Computed values

With rev-vdW-DF2, we obtain for Ag2Cr3Se5STe [P31m, no. 157] (remark: doubtful: it includes the strain energy of another functional's geometry) a ΔH_f of -0.30 eV atom⁻¹. With GGA-PBE, we obtain for a neutral Si-on-Ti antisite in TiHf2Si6 [C222] (36-atom cell) a N(E) within ~0.4 eV of E_F of 0.351 states/eV per atom.